Simulation summary

Q: What does r²SCAN+rVV10 with HSE06 band edges give for Fm-3m ThN(111) on P-4m2 Ga2AsP(100) [zincblende (110)], fit 4 (remark: this method failed a lab check: a barrier's change between two metals on one substrate)?
A: The Ec − EF at the interface is 0.908 eV and the EF − Ev at the interface is 0.852 eV.

Q: What does r²SCAN+rVV10 with HSE06 band edges give for an Al(100) contact on KCl(100) (remark: this method failed a lab check: a barrier's change between two metals on one substrate)?
A: The Ec − EF at the interface is 3.04 eV and the EF − Ev at the interface is 3.55 eV.

Task: estimate the r²SCAN+rVV10 with HSE06 band edges result for a body-centered cubic W(110) contact on BaAgSb(11-20), coincidence cell 2 (remark: this method failed a lab check: a barrier's change between two metals on one substrate).
Answer: Ec − EF at the interface 0.174 eV and EF − Ev at the interface 0.181 eV

Q: What does r²SCAN+rVV10 with HSE06 band edges give for Im-3m Nb(110) on Pnma BaSi2O5(100) (remark: this method failed a lab check: a barrier's change between two metals on one substrate)?
A: The Ec − EF at the interface is 1.29 eV and the EF − Ev at the interface is 5.39 eV.